Calculated properties

Crystal, Method, Remark, Result
vertical Sb₂Te₃/SnS₂ heterostructure of monolayers, r2SCAN+rVV10 with HSE06 band edges, "unreliable, as it has next to no gap", conduction band lineup (top layer measured from the bottom layer) 0.279 eV
vertical PtSeTe/SnSe₂ heterostructure of monolayers, HSE06 with r2SCAN's spin-orbit shift, "unreliable, as it has next to no gap", computed band gap of the bottom layer 1.45 eV; computed band gap of the top layer 1.13 eV
1L WSi₂N₄/Ta(111), r2SCAN+rVV10, -, work per unit area to rigidly separate the interface 0.552 J m⁻²; interfacial spacing 2.58 Å; WF of the contact 3.93 eV; change in E_vac after adding the 2D layer -0.973 eV
a-ZrO₂ with a Be₃Co metal gate, DFT (r2SCAN), a learned potential made the glass, Φm of the separated electrode 3.97 eV; unrelaxed Wad 3.18 J m⁻²
Li₂Te(111) on a TeO₂(100) substrate, r2SCAN+rVV10 with HSE06 band edges, -, valence band lineup (film measured from the substrate) 2.05 eV; conduction band lineup (film measured from the substrate) 0.840 eV
"Pm-3m NbIr3(100) on I4/mmm Pt2Si(100), fit 2", r2SCAN+rVV10, -, work of separation 4.49 J m⁻²; minimum interfacial distance 2.36 Å; CPD -0.303 eV
Cr(110)/N-terminated ε-TaN-type TaN(11−21) interface, r2SCAN+rVV10, -, work of separation 3.66 J m⁻²; work of adhesion (capped at twice the metal surface energy) 3.66 J m⁻²; contact angle θ 80.4 degrees; interfacial separation 0.920 Å
PbS(110)/BAs(110), r2SCAN+rVV10, -, work of separation 0.979 J m⁻²; minimum interfacial distance 1.87 Å; potential step due to the interface dipole -0.868 eV